Computed values

1. monoclinic hafnium(IV) oxide (P2$_{1}$/c, #14), defect pair of a carbon atom occupying an oxygen lattice site and a lanthanum atom occupying a hafnium lattice site (C$_\text{O}$–La$_\text{Hf}$), charge +2, spin 1/2, on the O site with 3 Hf at a mean 2.08 Å, about C1 symmetry, nucleus: O with 4 Hf at 2.10 to 2.23 Å, 2.65 Å from the atom with the most spin: PBEsol on HSE06 geometries isotropic ¹⁷O hyperfine coupling a -9.21 MHz, axial ¹⁷O hyperfine coupling b (A∥ = a + 2b) -3.02 MHz, quadrupole coupling eQVzz/h of ¹⁷O -0.98 MHz, net spin on the atom (in its Voronoi cell) 0.023 electrons
2. α-aluminum(III) oxide, defect pair of a hafnium atom occupying an aluminum lattice site and a hafnium atom occupying an aluminum lattice site (Hf$_\text{Al}$–Hf$_\text{Al}$), charge +1, spin 1/2, about D3 symmetry, nucleus: O with 3 Al at 1.85 to 2.00 Å and 1 Hf at 2.01 Å, 2.01 Å from the atom with the most spin, mean of 6 alike: PBEsol on HSE06 geometries isotropic ¹⁷O hyperfine coupling a -0.34 MHz, axial ¹⁷O hyperfine coupling b (A∥ = a + 2b) -2.10 MHz, net spin on the atom (in its Voronoi cell) 0.020 electrons
3. baddeleyite (zirconium(IV) oxide), defect pair of a chlorine atom occupying an oxygen lattice site and a germanium atom occupying a zirconium lattice site (Cl$_\text{O}$–Ge$_\text{Zr}$), charge 0, spin 1/2, on the O site with 3 Zr at a mean 2.09 Å, about C1 symmetry, nucleus: O with 3 Zr at 2.13 to 2.28 Å and 1 Ge at 2.16 Å, 2.16 Å from the atom with the most spin: hybrid DFT (HSE06) (remark: this charge is never the stable one) isotropic ¹⁷O hyperfine coupling a -104 MHz, axial ¹⁷O hyperfine coupling b (A∥ = a + 2b) -15.1 MHz, quadrupole coupling eQVzz/h of ¹⁷O -2.10 MHz, field-gradient asymmetry η 0.40, net spin on the atom (in its Voronoi cell) 0.106 electrons, net s spin on the atom (in its PAW sphere) 0.012 electrons